Calculated properties

Task: estimate the r2SCAN meta-GGA result for the Mn-Pt-Zn compound Mn2Pt5Zn (space group Pbam).
Answer: volume 14.7 Å³ per atom

Task: estimate the HSE06 hybrid DFT result for scandium indium oxide (Sc2In4O9) (space group P-3c1).
Answer: complexity factor of the electrons in HSE06 1, electron mass in HSE06, in the lightest direction 0.32 mₑ, electron mass in HSE06, in the heaviest direction 0.36 mₑ, least vertical distance from the electrons' band to the next, near its edge, in HSE06 0.84 eV, assured complexity factor of the electrons in HSE06 1 and assured density-of-states mass of the electrons in HSE06 0.32 mₑ

Q: What does RPBE give for the (10-110) facet of dysprosium sulfide (Dy5S4) (space group R-3m)?
A: The adsorption energy of H by RPBE is -0.60 eV.

Task: estimate the r2SCANh result for strontium zirconium tin oxide (Sr24ZrSn3O32) (space group Pm-3m).
Answer: volume 17.2 Å³ per atom

Task: estimate the r2SCAN meta-GGA result for the (100) surface of Co3InN (space group Pm-3m) (remark: on the CoIn side of (100), next to Co and In).
Answer: energy of NH3's fragments side by side in r2SCAN 0.26 eV

Q: What does r2SCAN meta-GGA give for Ti4GeN3 (space group P6_3/mmc)?
A: The mean energy of a set of vacancies is 0.74 eV.

Q: What does r2SCAN meta-GGA give for hafnium titanium carbide (HfTiC2) (space group R-3m)?
A: The density is 9.17 g/cm³, the energy above competing phases is 47 meV/atom, the cohesive energy is 7.55 eV/atom and the states at Fermi level is 0.12 per eV per atom.

Q: What does HSE06 hybrid DFT give for cesium trivanadate (CsV3O8) (space group P2_1/m)?
A: The calculated least direct gap is 3.57 eV and the calculated band gap with spin-orbit coupling is 3.45 eV.

Q: What does the study of a defect (r2SCAN, against HSE06's band edges) give for an O vacancy (VO) in silver bismuth oxide (Ag3BiO3) (space group I4_1)?
A: The mid-gap formation energy of an O vacancy at the oxygen-poor limit is 1.96 eV.

Q: What does r2SCAN+rVV10 give for Ta2Fe3Ge (space group P63/mmc)?
A: The bulk modulus is 196 GPa.

Task: estimate the r2SCAN meta-GGA result for iridium trioxide (IrO3) (space group R-3c).
Answer: formation energy -0.61 eV per atom

Task: estimate the r2SCAN+D4 result for bismuth diselenide (BiSe2) (space group C2/m).
Answer: exfoliation energy 21.7 meV/Å² and exfoliation energy without the dispersion term 10.0 meV/Å²

Task: estimate the r2SCAN meta-GGA result for the Gd-Au-Al compound GdAuAl2 (space group Cmcm).
Answer: largest atomic moment 7.16 μB, magnetisation 0.00 T, size of the spin polarisation at Fermi level 0.00 % and lead of parallel spins over the best other order -21 meV per magnetic atom

Task: estimate the r2SCAN+rVV10 result for the Nd-Dy compound NdDy (space group R3m).
Answer: density 7.64 g/cm³ and states at Fermi level 0.98 per eV per atom

Task: estimate the r2SCAN+rVV10 result for Bi3ScS6 (space group R-3).
Answer: electron effective mass 0.56 electron masses

Task: estimate the r2SCAN meta-GGA result for MnPd6Bi (space group P4/mmm).
Answer: density 11.66 g/cm³, energy above competing phases 2 meV/atom, cohesive energy 4.06 eV/atom and states at Fermi level 0.57 per eV per atom